Simulation summary

a-InGaZnO4 obtained at a quenching rate of 270 K ps⁻¹, Zn atom (bonded to 4 O at 1.92 to 2.12 Å), defect-free quenched configuration #5 by r2SCAN with semicore states (remark: such values missed their lab check; a learned potential made the glass) → C_Q (e²qQ/h) of ⁶⁷Zn 26.2 MHz
amorphous phase of In-Ga-Zn-O with 1:1:4 cation stoichiometry, Zn atom (bonded to 4 O; 2.99 Å from the defect) at an O vacancy (charge 0; the missing O was bonded to 2 In and 2 Zn; nearest metals In at 1.8 Å, In at 2.2 Å, Zn at 2.4 Å, Zn at 3.0 Å and Zn at 3.4 Å) by LAK on r2SCAN geometries (remark: such values missed their lab check; a learned potential made the glass; it may ionize in a larger cell) → C_Q (e²qQ/h) of ⁶⁷Zn -23.1 MHz
amorphous phase of In-Ga-Zn-O with 2:1:1 cation stoichiometry, Zn atom (bonded to 4 O; 3.90 Å from the defect) at an O vacancy holding two H (charge +2; as one H on metal and a hydroxyl; the missing O was bonded to 1 In, 1 Ga and 2 Zn; nearest metals In at 1.8 Å, Zn at 2.0 Å, Zn at 2.2 Å, Ga at 2.4 Å and Zn at 3.6 Å) by r2SCAN meta-GGA (remark: such values missed their lab check; a learned potential made the glass; the sign means little, as η is near 1) → C_Q (e²qQ/h) of ⁶⁷Zn -21.3 MHz, EFG asymmetry parameter η 0.95
amorphous In-Ga-Zn oxide (In:Ga:Zn = 1:1:2), Zn atom (bonded to 4 O and 1 H; to 4 O without the defect; 1.87 Å from the defect) at an O vacancy holding one H (charge -1; as H on metal; the missing O was bonded to 1 Ga and 2 Zn; nearest metals Zn at 1.6 Å, Zn at 1.9 Å, Ga at 2.0 Å, Zn at 2.9 Å and Ga at 3.3 Å) by r2SCAN meta-GGA (remark: such values missed their lab check; a learned potential made the glass; it may ionize in a larger cell; metals trap two of the electrons, and in HSE06 such forms are almost never as stable as charge +1) → C_Q (e²qQ/h) of ⁶⁷Zn 28.0 MHz, EFG asymmetry parameter η 0.41
amorphous phase of In-Ga-Zn-O with 3:1:1 cation stoichiometry, Zn atom (bonded to 4 O; 2.45 Å from the defect) at interstitial H (charge +1; as a hydroxyl; nearest metals Zn at 2.4 Å, Zn at 2.4 Å, In at 2.6 Å, Zn at 2.8 Å and Zn at 2.9 Å) by r2SCAN meta-GGA (remark: such values missed their lab check; a learned potential made the glass) → C_Q (e²qQ/h) of ⁶⁷Zn 24.8 MHz, EFG asymmetry parameter η 0.35
amorphous phase of In-Ga-Zn-O with 1:4:1 cation stoichiometry, Zn atom (bonded to 5 O at 1.97 to 2.12 Å), defect-free quenched configuration #2 by r2SCAN with semicore states (remark: such values missed their lab check; a learned potential made the glass) → C_Q (e²qQ/h) of ⁶⁷Zn 15.8 MHz
amorphous GaZnO_x (Ga/Zn = 1/2), Zn atom (bonded to 4 O; 3.97 Å from the defect) at an O vacancy (charge 0; the missing O was bonded to 2 Ga and 1 Zn; nearest metals Ga at 1.5 Å, Ga at 1.6 Å, Zn at 2.0 Å, Zn at 2.7 Å and Zn at 3.6 Å) by HSE06 on r2SCAN geometries (remark: such values missed their lab check; a learned potential made the glass) → C_Q (e²qQ/h) of ⁶⁷Zn 23.9 MHz
amorphous phase of In-Ga-Zn-O with 1:3:6 cation stoichiometry, Zn atom (bonded to 5 O; 3.74 Å from the defect) at an O vacancy (charge +2; the missing O was bonded to 2 Ga and 1 Zn; nearest metals Ga at 1.8 Å, Zn at 2.0 Å, Ga at 2.7 Å, Zn at 3.0 Å and Zn at 3.5 Å) by HSE06 on r2SCAN geometries (remark: such values missed their lab check; a learned potential made the glass; includes a lasting rearrangement of the glass) → C_Q (e²qQ/h) of ⁶⁷Zn 32.2 MHz
amorphous phase of In-Ga-Zn-O with 2:2:1 cation stoichiometry, Zn atom (bonded to 4 O; 3.35 Å from the defect) at interstitial H (charge +1; as a hydroxyl; nearest metals Ga at 2.2 Å, Ga at 2.5 Å, Ga at 2.7 Å, In at 2.8 Å and Ga at 3.3 Å) by HSE06 on r2SCAN geometries (remark: such values missed their lab check; a learned potential made the glass) → C_Q (e²qQ/h) of ⁶⁷Zn -25.9 MHz
amorphous phase of In-Ga-Zn-O with 5:1:6 cation stoichiometry, Zn atom (neighbours O at 1.89, 1.95 and 2.05 Å; H at 1.67 Å; nearest metal In at 2.91 Å; 1.67 Å from the defect) at interstitial H (charge -1; as H on metal; nearest metals Zn at 1.7 Å, Zn at 1.8 Å, In at 2.6 Å, In at 2.9 Å and Ga at 3.0 Å) by LAK on r2SCAN geometries (remark: such values missed their lab check; a learned potential made the glass; usually not the lowest form at this charge; the sign means little, as η is near 1) → C_Q (e²qQ/h) of ⁶⁷Zn 19.6 MHz, EFG asymmetry parameter η 0.94
amorphous InZnO_x (In/Zn = 5/1), Zn atom (bonded to 4 O; 3.99 Å from the defect) at an O vacancy holding one H (charge -1; as H on metal; the missing O was bonded to 3 In; nearest metals In at 1.9 Å, In at 2.0 Å, In at 2.4 Å, In at 2.7 Å and Zn at 4.0 Å) by HSE06 on r2SCAN geometries (remark: such values missed their lab check; a learned potential made the glass; the structure isn't a minimum in HSE06; it may ionize in a larger cell; metals trap two of the electrons, and in HSE06 such forms are almost never as stable as charge +1) → C_Q (e²qQ/h) of ⁶⁷Zn -19.6 MHz
amorphous In-Zn oxide (In:Zn = 1:3), Zn atom (bonded to 4 O; 3.92 Å from the defect) at interstitial H (charge -1; as H on metal; nearest metals Zn at 1.7 Å, Zn at 1.7 Å, Zn at 2.5 Å, Zn at 2.7 Å and Zn at 2.8 Å) by LAK on r2SCAN geometries (remark: such values missed their lab check; a learned potential made the glass; usually not the lowest form at this charge) → C_Q (e²qQ/h) of ⁶⁷Zn 15.3 MHz
amorphous In-Ga-Zn oxide (In:Ga:Zn = 4:2:3), Zn atom (bonded to 4 O at 1.92 to 2.04 Å), defect-free, quenched sample 1 by r2SCAN with semicore states (remark: such values missed their lab check; a learned potential made the glass) → C_Q (e²qQ/h) of ⁶⁷Zn 17.4 MHz
amorphous phase of In-Ga-Zn-O with 3:1:2 cation stoichiometry, Zn atom (bonded to 4 O; 3.20 Å from the defect) at interstitial H (charge -1; as a hydroxyl; nearest metals Ga at 2.5 Å, In at 2.8 Å, Zn at 2.8 Å, Zn at 3.2 Å and Ga at 3.3 Å) by r2SCAN meta-GGA (remark: such values missed their lab check; a learned potential made the glass; it may ionize in a larger cell; metals trap two of the electrons, and in HSE06 such forms are almost never as stable as charge +1) → C_Q (e²qQ/h) of ⁶⁷Zn 11.4 MHz, EFG asymmetry parameter η 0.47
amorphous phase of In-Ga-Zn-O with 1:3:2 cation stoichiometry, Zn atom (bonded to 4 O; 3.96 Å from the defect) at interstitial H (charge -1; as H on metal; nearest metals Ga at 1.6 Å, Zn at 1.8 Å, Ga at 3.0 Å, Ga at 3.3 Å and Zn at 3.4 Å) by r2SCAN meta-GGA (remark: such values missed their lab check; a learned potential made the glass; usually not the lowest form at this charge) → C_Q (e²qQ/h) of ⁶⁷Zn 51.4 MHz, EFG asymmetry parameter η 0.34
amorphous phase of In-Ga-Zn-O with 2:1:2 cation stoichiometry, Zn atom (bonded to 4 O; 3.57 Å from the defect) at interstitial H (charge -1; as H on metal; nearest metals Zn at 1.6 Å, In at 2.0 Å, Zn at 2.8 Å, Zn at 3.5 Å and Zn at 3.6 Å) by LAK on r2SCAN geometries (remark: such values missed their lab check; a learned potential made the glass; usually not the lowest form at this charge) → C_Q (e²qQ/h) of ⁶⁷Zn -19.0 MHz